DFT results

Compound & System & Theory & Remark & E$_{a}$ from the adsorbed reactant [eV] \\
\hline
reaction Ru(C6H6)(chd)* → Ru(C6H6)* + chd* on Ru(0001) precovered with 10.1 H per nm² & 1.59 nm² cell, chd: 1,3-cyclohexadiene & RPBE//rev-vdW-DF2 & the search may have missed a lower arrangement of the layer; only an estimate, as no saddle converged; the reactant is unbound in this method, so this means little & 5.47 \\